{"formula": "BaCu3GaS4", "sg": "P3221", "xc": "r2SCAN", "band gap pressure coefficient [meV/GPa]": 50.4, "calculated slope of E_g versus the natural logarithm of volume [eV]": -3.60, "calculated direct-gap volume deformation potential a_V [eV]": -3.60, "B [GPa]": 71.4}
{"formula": "SrCo3O6", "sg": "C2/m", "xc": "r²SCAN+U", "band gap pressure coefficient [meV/GPa]": -18.9, "calculated slope of E_g versus the natural logarithm of volume [eV]": 2.24, "calculated direct-gap volume deformation potential a_V [eV]": 2.02, "d ln μ/d ln V of the magnetic moment μ": 2.14, "B [GPa]": 119}
{"formula": "C12H32Se2Si4", "sg": "P-1", "xc": "r²SCAN+rVV10", "band gap pressure coefficient [meV/GPa]": 90.5, "calculated slope of E_g versus the natural logarithm of volume [eV]": -0.80, "calculated direct-gap volume deformation potential a_V [eV]": -0.62, "B [GPa]": 8.9}
{"formula": "BaHo2O4", "sg": "Pnma", "xc": "r2SCAN", "remark": "4f levels left out", "band gap pressure coefficient [meV/GPa]": 3.1, "calculated slope of E_g versus the natural logarithm of volume [eV]": -0.40, "calculated direct-gap volume deformation potential a_V [eV]": -0.40, "B [GPa]": 129}
{"formula": "KCrF3", "sg": "C2/m", "xc": "r²SCAN+U", "band gap pressure coefficient [meV/GPa]": -53.4, "calculated slope of E_g versus the natural logarithm of volume [eV]": 2.93, "calculated direct-gap volume deformation potential a_V [eV]": 2.88, "d ln μ/d ln V of the magnetic moment μ": 0.04, "B [GPa]": 54.7}
{"formula": "CaBiGaO4", "sg": "Cmcm", "xc": "r2SCAN", "band gap pressure coefficient [meV/GPa]": -13.7, "calculated slope of E_g versus the natural logarithm of volume [eV]": 1.27, "calculated direct-gap volume deformation potential a_V [eV]": 1.21, "B [GPa]": 92.4}
{"formula": "CuInSnS4", "sg": "Imma", "xc": "r2SCAN", "band gap pressure coefficient [meV/GPa]": 35.6, "calculated slope of E_g versus the natural logarithm of volume [eV]": -2.79, "calculated direct-gap volume deformation potential a_V [eV]": -3.42, "B [GPa]": 78.6}
{"formula": "Na2ZrSe3", "sg": "C2/m", "xc": "r2SCAN", "band gap pressure coefficient [meV/GPa]": -46.1, "calculated slope of E_g versus the natural logarithm of volume [eV]": 1.79, "calculated direct-gap volume deformation potential a_V [eV]": 1.32, "B [GPa]": 38.8}
{"formula": "KAg2SbS3", "sg": "P-1", "xc": "r2SCAN", "band gap pressure coefficient [meV/GPa]": -33.8, "calculated slope of E_g versus the natural logarithm of volume [eV]": 0.89, "calculated direct-gap volume deformation potential a_V [eV]": 0.90, "B [GPa]": 26.4}
{"formula": "CaY2MoO6", "sg": "P1", "xc": "r²SCAN+U", "band gap pressure coefficient [meV/GPa]": -3.0, "calculated slope of E_g versus the natural logarithm of volume [eV]": 0.40, "calculated direct-gap volume deformation potential a_V [eV]": 0.40, "d ln μ/d ln V of the magnetic moment μ": 0.15, "B [GPa]": 135}
{"formula": "La2NbO5", "sg": "I4/m", "xc": "r2SCAN", "band gap pressure coefficient [meV/GPa]": -18.1, "calculated slope of E_g versus the natural logarithm of volume [eV]": 2.32, "calculated direct-gap volume deformation potential a_V [eV]": 2.27, "B [GPa]": 128}
{"formula": "LaGeS3", "sg": "P21/c", "xc": "r2SCAN", "band gap pressure coefficient [meV/GPa]": -15.3, "calculated slope of E_g versus the natural logarithm of volume [eV]": 0.72, "calculated direct-gap volume deformation potential a_V [eV]": -0.10, "B [GPa]": 46.9}